Computed values

gold (Au) in Fm-3m, interstitial hydrogen diffusion, over-barrier hopping only / RPBE + harmonic transition-state theory on rescaled r2SCAN geometries and vibrations (remark: the same calculation in r2SCAN missed its lab check on activation energies) / log10 of the diffusion coefficient in m²/s at 100 °C: -8.1 / log10 of the diffusion coefficient in m²/s at 400 °C: -7.5 / log10 of the diffusion coefficient in m²/s at 800 °C: -7.4 / Arrhenius activation energy E_a of diffusion at 400 °C: 0.08 eV / log₁₀[D₀/(m² s⁻¹)] at 400 °C: -7.0